| crystal | system | method | WBI_min(Se–O_oxo) | greatest Wiberg BO of any Se–oxo bond | selenium–hydroxo Wiberg bond order (WBO) |
|---|---|---|---|---|---|
| aqueous species SeO2(OH)⁻ | trigonal-pyramidal coordination, total spin 0 | ωB97M-V/SMD//B3LYP-D4 with no outer waters | 1.09 | 1.10 | 0.64 |